- TiMgN₂ (space group I4̄2d): MACE-MPA-0 (machine-learned potential) volume 12.8 Å³ per atom
- Al₂Ni₂PtCu (space group Amm2), ε_[001] = -1.6%, uniaxial: DFT-HSE06 volume 12.5 Å³ per atom